Q: What does HSE06+D3 give for a freestanding sheet of magnesium metagermanate (P21/m, no. 11) (1L)?
A: The electron affinity is 3.4 eV.

Task: estimate the rev-vdW-DF2 result for the (110) face of Sr2CaBN3 (P4/mmm, no. 123) (5.2 Å thick film).
Answer: electron affinity 1.9 eV

Q: What does r2SCAN+D3(BJ) give for the (100) face of Ag2Ga2SSe3 (C2, no. 5) (5.4 Å thick film)?
A: The electron affinity is 4.5 eV.

Task: estimate the DFT (PBEsol) result for the (001) face of GdBiO4 (P21/c, no. 14) (11.6 Å thick film).
Answer: electron affinity 5.4 eV

Q: What does HSE06+D3 give for a freestanding sheet of PbCdI4 (C2/m, no. 12) (2L)?
A: The electron affinity is 3.6 eV.

Task: estimate the r2SCAN meta-GGA result for the (010) face of Cu2ZnSiS3Se (Cm, no. 8) (3.7 Å thick film).
Answer: electron affinity 3.5 eV

Q: What does r2SCAN+D3(BJ)-ATM give for the (100) face of Sr2ScO3F (P4/nmm, no. 129) (6.0 Å thick film)?
A: The electron affinity is 1.1 eV.

Q: What does PBEsol+D3(BJ) give for a sheet of InGeS3 (P-31m) (1 layer)?
A: The electron affinity is 4.4 eV.

Q: What does HSE06 hybrid DFT give for the (110) face of Mg2Si3O8 (C2/m, no. 12) (4.7 Å thick film)?
A: The electron affinity is 3.0 eV.

Q: What does vdW-DF give for a freestanding sheet of InSb3S2Te4 (P1, no. 1) (2L)?
A: The electron affinity is 4.9 eV.

Task: estimate the HSE06 hybrid DFT result for the (100) surface of Cs2RbMnO4 (Imm2) (9.4 Å film).
Answer: electron affinity 1.7 eV

Task: estimate the rVV10 result for a freestanding sheet of Sb6SeTe8 (C2/m, no. 12) (1L).
Answer: electron affinity 4.6 eV